## LaScVAsO8 in I-4m2
TPSS results
V/N: 14 Å^3/atom